Sc3Tb4Se7 (R-3m) was studied in r2SCAN with the coupling to phonons, where its electronic specific heat coefficient γ calculated with r2SCAN equals 34.97 mJ/(mol K²).

TaNiPt2 (I4/mmm) was studied in r2SCAN with the coupling to phonons, where its electronic specific heat coefficient γ calculated with r2SCAN equals 4.40 mJ/(mol K²).

Within r2SCAN with the coupling to phonons, WV5Si2 (Pmn2_1) is found to have an electronic specific heat coefficient γ calculated with r2SCAN of 66.67 mJ/(mol K²).